Computed values

[PBE0-D3(BJ)//ωB97X-D3(BJ)] gas-phase dissociation TiF4(py) → TiF4 + pyridine, py: pyridine (remark: not checked against measurements): bond dissociation energy at 0 K = 0.82 eV
[r2SCAN-D4//ωB97X-D3(BJ)] the gas-phase dissociation InFI → InI + F (remark: not checked against measurements): bond dissociation energy at 0 K = 3.07 eV
[ωB97M-V//ωB97X-D3(BJ)] the gas-phase dissociation RhMe → Rh + CH3 (remark: not checked against measurements; a ground state's spin is unsure; an atom's spin-orbit lowering may be too small): bond dissociation energy at 0 K = 2.44 eV
[B2GP-PLYP-D3(BJ)//ωB97X-D3(BJ)] gas-phase dissociation SiMeI3 → SiI3 + CH3 (remark: not checked against measurements): bond dissociation energy at 0 K = 3.53 eV
[PBE0-D3(BJ)//ωB97X-D3(BJ)] gas-phase dissociation nBuOH → CH3CH2CH2CHOH + H, parent molecule: 1-butanol (remark: not checked against measurements): bond dissociation energy at 0 K = 3.82 eV
[r2SCAN-D4//ωB97X-D3(BJ)] the gas-phase dissociation SnH(vinyl) → SnH + C2H3 (remark: not checked against measurements): bond dissociation energy at 0 K = 2.52 eV
[CCSD(T)//ωB97X-D3(BJ)] gas-phase dissociation SiCpH → SiCp + H (remark: not checked against measurements): bond dissociation energy at 0 K = 3.12 eV
[CCSD(T)//ωB97X-D3(BJ)] IrOCl2 + Cl channel of gas-phase IrOCl3 dissociation (remark: not checked against measurements; some of this molecule's thresholds have a large triples correction): bond dissociation energy at 0 K = 2.06 eV
[CCSD(T)//ωB97X-D3(BJ)] LaBr + O channel of gas-phase LaOBr dissociation (remark: not checked against measurements; a ground state's spin is unsure): bond dissociation energy at 0 K = 7.78 eV
[PBE0-D3(BJ)//ωB97X-D3(BJ)] IrCl + O channel of gas-phase IrOCl dissociation (remark: not checked against measurements): bond dissociation energy at 0 K = 5.07 eV
[ωB97M-V//ωB97X-D3(BJ)] MoHF4 + H channel of gas-phase MoH2F4 dissociation (remark: not checked against measurements): bond dissociation energy at 0 K = 1.49 eV
[ωB97M-V//ωB97X-D3(BJ)] removal of CH3 from gaseous C2H5Br to leave CH2Br, parent molecule: bromoethane (remark: not checked against measurements): bond dissociation energy at 0 K = 3.83 eV
[ωB97M-V//ωB97X-D3(BJ)] gas-phase dissociation nBuSH → nBu + SH, parent molecule: 1-butanethiol (remark: not checked against measurements): bond dissociation energy at 0 K = 3.15 eV
[ωB97M-V//ωB97X-D3(BJ)] (LiCl)2(g) → 2 LiCl(g) (remark: not checked against measurements): bond dissociation energy at 0 K = 2.14 eV
[PBE0-D3(BJ)//ωB97X-D3(BJ)] gas-phase dissociation B(O)Me → BO + CH3 (remark: not checked against measurements): bond dissociation energy at 0 K = 4.86 eV
[B2GP-PLYP-D3(BJ)//ωB97X-D3(BJ)] PdCl + O channel of gas-phase PdOCl dissociation (remark: not checked against measurements): bond dissociation energy at 0 K = 2.37 eV
[ωB97M-V//ωB97X-D3(BJ)] gas-phase dissociation TiCl3(OiPr) → TiCl3 + OiPr (remark: not checked against measurements): bond dissociation energy at 0 K = 3.95 eV
[ωB97M-V//ωB97X-D3(BJ)] gas-phase dissociation HfCp(NH2)3 → HfCp(NH2)2 + NH2 (remark: not checked against measurements): bond dissociation energy at 0 K = 4.42 eV
[ωB97M-V//ωB97X-D3(BJ)] SbClBr + Br channel of gas-phase SbClBr2 dissociation (remark: not checked against measurements): bond dissociation energy at 0 K = 2.66 eV
[B2GP-PLYP-D3(BJ)//ωB97X-D3(BJ)] Zn(NC4H8) + Cl channel of gas-phase ZnCl(NC4H8) dissociation, ligand: pyrrolidino (remark: not checked against measurements): bond dissociation energy at 0 K = 4.52 eV
[CCSD(T)//ωB97X-D3(BJ)] CF3CHCF3 + H channel of gas-phase CF3CH2CF3 dissociation, parent molecule: 1,1,1,3,3,3-hexafluoropropane (remark: not checked against measurements): bond dissociation energy at 0 K = 4.51 eV
[PBE0-D3(BJ)//ωB97X-D3(BJ)] Si(CF3)F + F channel of gas-phase Si(CF3)F2 dissociation (remark: not checked against measurements): bond dissociation energy at 0 K = 5.05 eV
[r2SCAN-D4//ωB97X-D3(BJ)] reaction GeO(g) → Ge(g) + O(g) (remark: not checked against measurements; an atom's spin-orbit lowering may be too small): bond dissociation energy at 0 K = 6.75 eV
[ωB97M-V//ωB97X-D3(BJ)] gas-phase dissociation SnCpCl3 → SnCl3 + Cp (remark: not checked against measurements): bond dissociation energy at 0 K = 2.20 eV